Computed values

We ran GGA-PBE on VWCN (R3m) and found that its density of states within about 0.2 eV of the Fermi level is 0.440 states/eV per atom and its mean Fermi velocity is 4.536 10⁵ m/s. When InTe (Fm3̄m) ((111) plane strained biaxially by -2%) is calculated with PW91, the density of states within about 0.2 eV of the Fermi level is 0.446 states/eV per atom and the mean Fermi velocity is 10.24 10⁵ m/s. We ran GGA-PBE on B2 TiRu and found that its density of states within about 0.2 eV of the Fermi level is 0.255 states/eV per atom, its mean Fermi velocity is 7.326 10⁵ m/s, its Drude plasma energy (mean over directions) is 4.998 eV and its resistivity times mean free path, ρλ (mean over directions) is 14.37 10⁻¹⁶ Ω m². We ran BLYP on rocksalt CdTe and found that its density of states within about 0.2 eV of the Fermi level is 0.453 states/eV per atom, its mean Fermi velocity is 4.935 10⁵ m/s and its energy relative to the wurtzite structure is 185.2 meV/atom. When A15 V3Sn (Pm-3n) is calculated with r2SCAN meta-GGA, the density of states within about 0.2 eV of the Fermi level is 1.259 states/eV per atom. We ran r2SCAN meta-GGA on silver subfluoride (Ag2F) (P-3m1) and found that its density of states within about 0.2 eV of the Fermi level is 0.113 states/eV per atom, its Drude plasma energy (mean over directions) is 4.772 eV, its Drude plasma energy (in the basal plane) is 5.619 eV, its Drude plasma energy (along c) is 2.272 eV, its resistivity times mean free path, ρλ (mean over directions) is 23.55 10⁻¹⁶ Ω m² and its resistivity times mean free path, ρλ (in the basal plane) is 17.02 10⁻¹⁶ Ω m². When hcp Ti is calculated with GGA-PBE, the density of states within about 0.2 eV of the Fermi level is 1.091 states/eV per atom and the mean Fermi velocity is 2.718 10⁵ m/s. We ran r2SCAN meta-GGA on AlNbC₂ (P3m1) and found that its density of states within about 0.2 eV of the Fermi level is 0.119 states/eV per atom. In the lab, Ag (Fm-3m) shows a shear modulus of 28 GPa (fcc), a Young's modulus of 76 GPa (fcc, 293 K), a C11 of 123 GPa and a C12 of 93 GPa (single crystal, 300 K). When fcc Ag is calculated with GGA-PBEsol, the density of states within about 0.2 eV of the Fermi level is 0.263 states/eV per atom, the mean Fermi velocity is 14.19 10⁵ m/s, the shear modulus (Hill average) is 35.18 GPa, the Young's modulus (Hill average) is 96.09 GPa, the elastic constant C11 is 144.1 GPa and the elastic constant C12 is 106.6 GPa. When Hf₂Si (I4/mcm) (constrained to the Ta₂Si lattice) is calculated with r2SCAN meta-GGA, the density of states within about 0.2 eV of the Fermi level is 0.351 states/eV per atom. We ran GGA-PBEsol on SrZn₅ (P6/mmm) and found that its density of states within about 0.2 eV of the Fermi level is 0.396 states/eV per atom, its shear modulus (Hill average) is 36.73 GPa, its Young's modulus (Hill average) is 92.84 GPa, its elastic constant C11 is 97.03 GPa, its elastic constant C12 is 46.02 GPa and its elastic constant C13 is 41.67 GPa. When fluorite-type AuIn₂ is calculated with r2SCAN meta-GGA, the density of states within about 0.2 eV of the Fermi level is 0.328 states/eV per atom and the mean Fermi velocity is 12.17 10⁵ m/s.